bcc W(110) roughened by 0.75 monolayer of its own atoms on random lattice sites, averaged over 2 configurations, surface cell area 114 Å²; PBEsol + Boltzmann transport (remark: the same calculation in r2SCAN missed its lab check); diffuseness 1 - p of electron scattering (share of drift momentum lost, 0 if specular): 0.643; added resistivity times thickness per surface of a thick film (averaged over current directions): 8.63 μΩ cm nm; added resistivity times thickness per surface of a thick film (current along [001]): 10.49 μΩ cm nm; added resistivity times thickness per surface of a thick film (current along [1-10]): 6.77 μΩ cm nm
wurtzite AlN [P63mc], interstitial H next to interstitial N, charge +1, spin 1/2, about C1 symmetry, nucleus: H with 1 N at 1.03 Å, part of the defect, 1.92 Å from the atom with the most spin; DD-PBE0 on HSE06 geometries; isotropic ¹H hyperfine coupling a: -14.9 MHz; axial ¹H hyperfine coupling b (A∥ = a + 2b): 8.85 MHz; net spin on the atom (in its Voronoi cell): 0.012 electrons
H$_3$O⁺-assisted hydrolysis of Sn(OH)$_2$F–OSn(OH)$_3$ (a cluster mimicking SnO$_2$) at the Sn–O bond in water, hydrolytic pathway, 1 M etchant, 3 added explicit waters; ωB97M-V/C-PCM//B3LYP-D4 (remark: this method missed its lab check; includes the metal's uptake of water; the metal may hold too few waters; forms with a further bridge, which can be much lower, were left out); Gibbs energy of the reactant complex relative to the separated reactants (25 °C): -91.9 kJ/mol; Gibbs energy of the transition state relative to the separated reactants (Sn-O breaks, 25 °C): -42.6 kJ/mol; Gibbs energy of the product complex relative to the separated reactants (25 °C): -79.2 kJ/mol
adsorbed BBB on Ru(0001); rev-vdW-DF2; net Bader charge on the adsorbate: -0.21 e; work function change on adsorption (one adsorbate per 1.02 nm²): 0.09 eV; highest harmonic wavenumber of the adsorbate: 926 cm-1
a-SiO$_2$ surface at a coverage of 4.1 F nm⁻², etch step (*O)2SiF2 + HF(g) + HF(g) → (*O)SiF3 + *OH + HF(g) (HF breaking the Si-O back bond, with a second HF as the proton's relay), cleavage of the 1.61 Å bond of the Si initially coordinated by F at 1.56 and 1.58 Å and O at 1.60 and 1.61 Å, cell area 1.45 nm²; rev-vdW-DF2//r2SCAN+rVV10 (remark: not checked against measurements; a lower adsorbed state, with the proton already passed, may exist; one patch of a glass that a learned potential made; one site of one small amorphous model; the surface is metastable, as it has a lower form); co-adsorption energy of both molecules before reaction (negative if bound): -0.71 eV
amorphous Si3N4 with 4.3 NH2 and 4.3 NH per nm², full inhibitor layer of octylphosphonic acid (bound by OctPO3H2 + NH2* → PC8H18O3* + NH3), 1.16 nm² cell, 4.3 molecules per nm²; r2SCAN+rVV10 (remark: one patch of a glass that a learned potential made; the slab has a lower form); diameter of the widest opening once the most weakly held molecule is removed: 0.2 Å
amorphous HfO2 with 6.7 OH per nm², reaction O-[C3H9Si]* + HfCp(NMe2)3 → O-Hf(C5H5)(NMe2)2* + [C3H9Si]NMe2 (HfCp(NMe2)3 = (cyclopentadienyl)tris(dimethylamido)hafnium) at a full inhibitor layer of (dimethylamino)trimethylsilane (bound by SiMe3(NMe2) + H* → SiC3H9* + C2H7N; 2.5 per nm²), 1.19 nm² cell; ωB97M-V//r2SCAN+rVV10 (remark: not checked against measurements; a higher saddle may lie on the way; from a constrained structure, not a true saddle; one patch of a glass that a learned potential made; the true top may be higher); transition-state energy (relative to the separated reactants): 1.47 eV; activation barrier (from the adsorbed state): 2.48 eV
3C-SiC, rhodium-on-carbon substitution, defect charge of +1; DFT-HSE06 (remark: from a small supercell, whose images affect the defect strongly); distance from Rh to Si (the 4 nearest Si): 2.17 Å; stretching force constant between Rh and Si (the 4 nearest Si): 17.6 eV/Å²
zinc-blende GeSi [F-43m], Ru on Ge's site, ordered model, neutral, 1e20 defects/cm³; HSE06 (partly with r2SCAN force constants) + T-matrix and Boltzmann transport (remark: the same calculation in r2SCAN missed its lab check; from a small supercell, whose images affect the defect strongly; the real, disordered material conducts heat much less well); mean phonon-defect scattering rate (0.5 THz): 0.0057 ns⁻¹; mean phonon-defect scattering rate (1 THz): 0.090 ns⁻¹; mean phonon-defect scattering rate (1.5 THz): 0.48 ns⁻¹; mean phonon-defect scattering rate (2 THz): 2.4 ns⁻¹; mean phonon-defect scattering rate (3 THz): 64 ns⁻¹; mean phonon-defect scattering rate (4 THz): 42 ns⁻¹
near-interfacial V_O in an amorphous SiO$_2$/InGaZnO$_4$ bilayer, both layers amorphous, 3.3 Å deep in the a-InGaZnO$_4$ layer measured from interface 1, bonded to 1 Ga, 1 In and 2 Zn; HISS (remark: one site in one model; one charge is only metastable; the glass itself may hold the carrier; includes a wider rearrangement of the stack; not converged with the cell's size; a lower structure may be missing; the same calculation in HSE06 missed its lab check); transition level above valence band of amorphous InGaZnO4 (+2/+1): 3.78 eV
interstitial O near the interface of amorphous Al2O3 on amorphous InGaZn4O7, 7.0 Å into the amorphous InGaZn4O7 from interface 2, bonded to 1 In + 3 Zn at charge +2, bonded to 1 Ga + 2 In + 1 Zn at charge -2; TASK (remark: one site in one model; shallow levels aren't counted; the defect moves or rebonds away from this site); stable charge with the Fermi level at the VBM of amorphous InGaZn4O7: 0.00 e; stable charge with the Fermi level at the CBM of amorphous InGaZn4O7: -2 e
near-interface trivalent silicon (two N back bonds, one O back bond), Si$_2$N$_2$O on Si(001), 3.4 Å into the amorphous Si2N2O from interface 2, total charge 0, reaction: Si-H + NH3 → Si-NH2 + H2; HISS (remark: one path at one site in one model; the bonds that change differ from those named; not checked against measurements); energy of the initial state relative to the neutral passivated site alone and NH3 in the gas: 0.63 eV; energy of the transition state relative to the neutral passivated site alone and NH3 in the gas: 3.29 eV; energy of the final state relative to the neutral passivated site alone and NH3 in the gas: 2.12 eV
bare (100) face of TiN, reaction Ru(C6H6)(chd) → Ru(chd)* + C6H6* (Ru(C6H6)(chd) = (benzene)(1,3-cyclohexadiene)ruthenium) at a full inhibitor layer of bis(dimethylamino)dimethylsilane (bound by SiMe2(NMe2)2 → SiC4H12N* + C2H6N*; 1.1 per nm²), supercell area of 1.78 nm²; rev-vdW-DF2//r2SCAN+rVV10 (remark: not checked against measurements; its electronic state is in doubt); reaction energy (from the separated reactants to the adsorbed products): -0.16 eV
first intermediate along the reaction coordinate for breaking the Si-N bond of Si(NH$_2$)$_3$-NHSiH$_3$ (a cluster representing silicon nitride) with H$_2$PO$_4$⁻ in aqueous medium, 3 further explicit waters, etchant at 1 mol/L, associative path; at this point: adduct; B3LYP-D4/C-PCM; Si-N distance (bond to the leaving group): 1.740 Å; Si-O distance (new bond): 1.768 Å; angle between the new bond and the bond to the leaving group: 90 degrees
θ-Al$_2$O$_3$ [#12], complex formed by the aluminum vacancy and a fluorine-on-oxygen substitution, lowest formation energy configuration for each q; DFT-HSE06 (remark: the supercell may bias an open shell's anisotropy; not checked against measurements); change in formation energy at a hydrostatic volume change of -1.5% (charge -1, Fermi level at the valence band top): -68 meV; change in formation energy at a hydrostatic volume change of +1.5% (charge -1, Fermi level at the valence band top): 54 meV; change in formation energy at -2% biaxial strain in the (001) plane (charge -1, Fermi level at the valence band top): -375 meV; change in formation energy at +2% biaxial strain in the (001) plane (charge -1, Fermi level at the valence band top): 354 meV; change in formation energy at -1% strain under uniaxial stress along [100] (charge -1, Fermi level at the valence band top): -4 meV; change in formation energy at +1% strain under uniaxial stress along [100] (charge -1, Fermi level at the valence band top): 8 meV
AlHf [#63], random substitution of aluminum by hafnium, defect-to-lattice-site ratio 6.2:100, corresponding to 12% of the aluminum positions; r2SCAN on PBEsol geometries; rough share of the projected density of states at the Fermi level (on Hf): 95 %; rough share of the projected density of states at the Fermi level (on Al): 5 %
silicon-doped wurtzite Al$_{0.75}$Sc$_{0.25}$N (6.25% of the cation sites) with 2.08% compensating cation vacancies, (0001) film, +3% epitaxial strain, one Al$_{32}$Sc$_{12}$Si$_3$N$_{48}$ SQS supercell, single-domain state; DFT (LDA) (remark: not checked against measurements; functionals disagree widely); piezoelectric constant e33: 4.15 C/m²
gas-phase abstraction Rh(C2H4)2(acac) + OH → Rh(CH3C(O)CHC(CH2)O)(C2H4)2 + H2O, acac: acetylacetonate; PW6B95-D3(BJ)//ωB97X-D3(BJ) (remark: the same calculation in ωB97M-V missed its lab check on activation energies); activation enthalpy at 298 K (from separated reactants, doublet path): -8.2 kJ/mol
ZrHfO$_4$ [#65], chromium interstitial defect, atoms exchanged with reservoirs of the pure elements; r2SCAN with HSE06 band edges (remark: a lower state may be missing; not checked against measurements); formation energy with Fermi level in mid gap: -0.72 eV; most stable charge with Fermi level in mid gap: 3 e
5-layer stack of GaS in AbbA BccB CaaC AbbA BccB stacking, site letters run upward through the stack, cations lowercase and anions uppercase; rev-vdW-DF2 (remark: not checked against measurements); lattice constant (fixed at the lone layer's): 3.600 Å; interlayer binding energy (per interface): 15.92 meV/Å²; electrostatic potential step (vacuum above minus below): -64.3 mV; out-of-plane 2D polarization (positive upward): -0.569 pC/m
alpha-Ga$_2$O$_3$, sodium-on-gallium substitution, defect charge of -2; DFT-HSE06; distance from Na to O (the 3 nearest O): 2.10 Å; stretching force constant between Na and O (the 3 nearest O): 5.3 eV/Å²; distance from Na to O (the 4th to 6th nearest O): 2.27 Å; stretching force constant between Na and O (the 4th to 6th nearest O): 1.6 eV/Å²
TaSi$_2$ [#180], phosphorus displaced off-center from the tantalum lattice site; PBEsol + defect scattering theory (remark: not checked against measurements); residual resistivity in the dilute limit (averaged over directions): 55.9 μΩ cm per at.%
Al [#225], surface step with line direction [011] on the (100) plane, vicinal (5 $\bar{1}$ 1), 7.1 Å terraces, step height 1 ML, no reconstruction, Al site with CN = 7 for r$_{cut}$ = 3.41 Å; DFT-PBEsol; outward displacement from the bulk site (normal to the vicinal surface): -0.06 Å; mean change in its bond lengths from the bulk: -0.9 %
diamond-cubic Ge, complex formed by a fluorine interstitial defect and a fluorine interstitial defect, lowest formation energy configuration for each q; DFT-HSE06; lowest principal value of the elastic dipole (positive if it expands the crystal) (charge 0): 2.2 eV; middle principal value of the elastic dipole (positive if it expands the crystal) (charge 0): 2.5 eV; highest principal value of the elastic dipole (positive if it expands the crystal) (charge 0): 19.0 eV
gaseous Ir(acac)(CO)2, acac: acetylacetonate; ωB97X-D3(BJ); dipole moment: 4.24 D
wurtzite GaN with Mg on 12.5% of the cation sites and Si on 12.5% of the cation sites, stress-free, one quasi-random Ga36Mg6Si6N48 cell; r2SCAN+rVV10 (remark: not checked against measurements); longitudinal sound speed along c at open circuit: 8.36 km/s
an O vacancy in amorphous In-Zn oxide (In:Zn = 5:1), mean over sites; DD-PBE0 (remark: a learned potential made the glass; not checked against measurements); lowest single-hop barrier (charge +2, the vacancy moves): 0.56 eV
reaction AlH2(iPr-amd)* → AlH(iPr-amd)* + H* on Al/Ni-terminated NiAl(110), iPr-amd: N,N'-diisopropylacetamidinate; RPBE//rev-vdW-DF2 (remark: this method puts whole depositions too far uphill); reaction energy (each species adsorbed separately): -0.15 eV
gas-phase dissociation SnH2(NMe2)⁻ → SnH(NMe2)⁻ + H; ωB97M-V//ωB97X-D3(BJ) (remark: not checked against measurements); dissociation energy at 0 K: 2.78 eV
hydrogenated a-SiCN containing 21 atom % H (Si$_{46}$N$_{32}$C$_{26}$H$_{28}$ supercell), reaction Si-H + NH3 → Si-NH2 + H2 of one molecule with one Si-H bond, one typical bond, r(Si–H) = 1.47 Å, CN(attacked Si) = 1 H + 2 N + 1 C, CN(leaving H) = 1 Si; PBE0-D3(BJ) on r2SCAN+rVV10 geometries (remark: the glass is a bond-switching model; this glass's gap and easiest reactions may be those of defects; the highest of 2 saddles); calculated gap of the cell at Γ (at the transition state): 4.29 eV
interstitial N in a stack of amorphous HfO2 and amorphous SiO2 between TiN(001) electrodes with 1.7 more O per nm², 2.1 Å from the electrode's outer plane at interface 1 (with the amorphous HfO2), 8.6×10¹³ per cm²; DFT-PBEsol (remark: one site in one model; the defect moves or rebonds away from this site; includes a wider rearrangement of the stack; not checked against measurements); formation energy at the electrode's Fermi level (against N2 molecules): -0.84 eV
Si$_2$Cl$_6$(ads) → SiCl$_2$SiCl$_3$(ads) + Cl(ads) on Ni-terminated δ-Ni$_2$Si(100) (axes b < a < c); r2SCAN+rVV10//rev-vdW-DF2 (remark: the same calculation in rev-vdW-DF2 missed its lab check; the saddle is mainly another motion than the bond's breaking); activation barrier from the adsorbed reactant: 0.32 eV; energy of the transition state relative to the gas-phase reactant: -1.02 eV